First-principles data

Task: estimate the LDA result for a (010)-oriented monoclinic Hg₄CdS₅ surface [Cm, no. 8] (slab thickness = 8.3 Å).
Answer: VBM depth below vacuum 5.9 eV

Task: estimate the revTPSS result for a 2D sheet of aluminum monotelluride (AlTe).
Answer: VBM depth below vacuum 5.2 eV

Task: estimate the HSE06 result for a (11-20)-oriented trigonal RuPbTeO₆ surface [P312, no. 149] (slab thickness = 10.5 Å).
Answer: VBM depth below vacuum 6.3 eV

Task: estimate the PBEsol result for a (001)-oriented cubic CrAsTe surface [P2₁3, no. 198] (slab thickness = 12.5 Å).
Answer: VBM depth below vacuum 4.8 eV